Calculated properties

1. Ag$_3$TlSe$_2$ (C2/m), (001) plane strained biaxially by -2.4%: PBE V/N 24 Å^3/atom
2. Zn$_5$Mg$_2$O$_7$ (R3m), (10$\bar{1}$0) plane strained biaxially by +0.5%: MACE-MPA-0+D3(BJ) (machine-learned potential) V/N 12 Å^3/atom
3. AlRuCe$_2$O$_6$ (P4/mmm): SevenNet-0 (machine-learned potential) V/N 12 Å^3/atom
4. Co$_2$Hf$_3$Si$_3$ (Cmcm): PET-MAD-S 1.6 (machine-learned potential) V/N 15 Å^3/atom